At the PBE level, Cs4TiTe4 [P42/nmc] shows a formation energy of -1.04 eV/atom. According to r2SCAN, ScZrGe [I4/mmm] has a formation energy of -0.73 eV/atom.